DFT results

r2SCAN+rVV10 gives a surface C atom (bonded to 3 H, and to F of the adsorbate; 1.5 Å above the adsorbate-free surface's top heavy atom) beside reacted ClF3 (split into CH3Cl (with CH3 from the slab, with no bond to the surface), CH3F (with CH3 from the slab, with no bond to the surface) and 2 × F (on Si)) on α-cristobalite SiO<sub>2</sub>(101) surface with 2.4 OSi(CH3)3 and 2.4 OH groups per nm² (coverage 0.61 per nm²) (remark: one of several forms of this termination; other products may be lower) a bond length C-H of 1.09 Å and a bond length C-F (to the adsorbate) of 1.40 Å. r2SCAN+rVV10 gives a C atom (in CH3O2; bonded to 2 H and 2 O) of reacted HCOOH (turned into CH3O2 (with H from the slab, on Si)) on H–Si(100)(2×1) with one Si–H bond per dimer atom (coverage 0.85 per nm²) (remark: other products may be lower) a bond length C-H of 1.09 Å, a shortest bond length C-O of 1.40 Å, a longest bond length C-O of 1.41 Å and a height above the adsorbate-free surface's top heavy atom of 2.3 Å. r2SCAN+rVV10 predicts that a C atom (in C6H15HfN2; bonded to H, N, C and Hf) of the adsorbed product of the step O-Hf(NEtMe)3* → O-Hf(NEtMe)(NMeCHMe)* + HNEtMe (earlier: Hf(NEtMe)4 binds at O-H and loses NEtMe as HNEtMe) on OH-terminated m-HfO<sub>2</sub>(-111) (terminal OH: 2.3 nm⁻², bridging OH: 2.3 nm⁻²) (coverage 0.76 per nm²) (remark: the product may have lower forms) has a bond length C-H of 1.10 Å, a bond length C-N of 1.49 Å, a bond length C-C of 1.51 Å, a bond length C-Hf of 2.22 Å and a height above the adsorbate-free surface's top heavy atom of 1.6 Å. r2SCAN+rVV10 predicts that a C atom (bonded to H, 2 C and Hf, and to Ru of the surface; one of 5 alike) of intact adsorbed HfCp2Me2 on clean Ru(0001) (coverage 0.99 per nm²) (remark: at best metastable, as a reacted form is lower) has a bond length C-H of 1.08 Å, a shortest bond length C-C of 1.45 Å, a longest bond length C-C of 1.48 Å, a bond length C-Hf of 2.60 Å, a bond length C-Ru (to the surface) of 2.28 Å and a height above the adsorbate-free surface's top heavy atom of 2.2 Å. r2SCAN+rVV10 predicts that a C atom (bonded to 2 H and C, and to O of the surface) of intact adsorbed C2H4 on bare amorphous InGaZnO<sub>4</sub> substrate (coverage 0.86 per nm²) (remark: one small patch, and a learned potential made the glass; a bond of the surface opens) has a bond length C-H of 1.10 Å, a bond length C-C of 1.53 Å, a bond length C-O (to the surface) of 1.41 Å and a height above the adsorbate-free surface's top heavy atom of 0.9 Å. r2SCAN+rVV10 predicts that a C atom (in C4H12NSi; bonded to 3 H and C; one of 2 alike) of reacted SiH3(NEt2) (split into C4H12NSi (on Al and O) and H (on Al)) on clean (0001) face of Al<sub>2</sub>O<sub>3</sub> in the alpha phase (coverage 0.73 per nm²) (remark: other products may be lower) has a bond length C-H of 1.09 Å, a bond length C-C of 1.52 Å and a height above the adsorbate-free surface's top heavy atom of 3.0 Å. r2SCAN+rVV10 gives a C atom (bonded to H and 2 C, and to Ir of the surface; one of 2 alike) of intact adsorbed Pt(MeCp)Me3 on clean Ir(111) (coverage 0.98 per nm²) a bond length C-H of 1.09 Å, a shortest bond length C-C of 1.48 Å, a longest bond length C-C of 1.52 Å, a bond length C-Ir (to the surface) of 2.15 Å and a height above the adsorbate-free surface's top heavy atom of 2.2 Å. r2SCAN+rVV10 predicts that a C atom (in C2H5; bonded to 3 H and C; one of 2 alike) of reacted AlEt3 (split into C2H5Al (on Co and Si) and 2 × C2H5 (on Si)) on bare CoSi2(111), ending in a Si-Co-Si trilayer (coverage 0.91 per nm²) (remark: other products may be lower) has a bond length C-H of 1.09 Å, a bond length C-C of 1.52 Å and a height above the adsorbate-free surface's top heavy atom of 2.7 Å.